Computed values

Si(100)-(2×1), with one Cl on each dimer atom, Cl atom (in CH3AlCl; bonded to Al) of reacted AlMe2Cl (split into CH3AlCl2 (with Cl from the slab, with no bond to the surface) and CH3 (on Si)), coverage 0.85 per nm² by r²SCAN on r²SCAN+rVV10 geometries (remark: other products may be lower) => Cl Bader charge (ground state) -0.81 e, q_Bader(Cl) with the core hole (hole charge included) 0.03 e, change in adsorbate Bader electron population from the ground state to the core-hole state (overestimates electron transfer) 0.16
α-cristobalite SiO2(101) with 4.9 single silanols per nm², Cl atom (in ClH2OSi; bonded to Si) of the adsorbed product of the step O-SiHCl2* + H2O → O-SiHCl(OH)* + HCl (earlier: SiHCl3 binds at O-H and loses Cl as HCl), coverage 0.61 per nm² by r²SCAN on r²SCAN+rVV10 geometries (remark: the product may have lower forms) => Cl Bader charge (ground state) -0.76 e, q_Bader(Cl) with the core hole (hole charge included) 0.04 e, change in adsorbate Bader electron population from the ground state to the core-hole state (overestimates electron transfer) 0.10
pristine ruthenium (0001) substrate, Cl atom (in Cl2Ti; bonded to Ti, and to Ru of the surface; one of 2 alike) of the adsorbed product of the step TiCl3* → TiCl2* + Cl* (earlier: TiCl4 dissociates at its bond to Cl), surface coverage 0.99 nm⁻² by r²SCAN on r²SCAN+rVV10 geometries (remark: the product may have lower forms) => Cl Bader charge (ground state) -0.61 e, q_Bader(Cl) with the core hole (hole charge included) -0.04 e, change in adsorbate Bader electron population from the ground state to the core-hole state (overestimates electron transfer) 0.65
Mo(110) with half a monolayer of O adsorbed at three-fold hollows in a (2×1) pattern, Cl atom (in Cl4Ta; bonded to Ta, and to Mo of the surface) of reacted TaCl5 (split into Cl4Ta (on Mo and O) and Cl (on Mo)), surface coverage 0.89 nm⁻² by r²SCAN on r²SCAN+rVV10 geometries (remark: other products may be lower) => Cl Bader charge (ground state) -0.56 e, q_Bader(Cl) with the core hole (hole charge included) -0.01 e, change in adsorbate Bader electron population from the ground state to the core-hole state (overestimates electron transfer) 0.63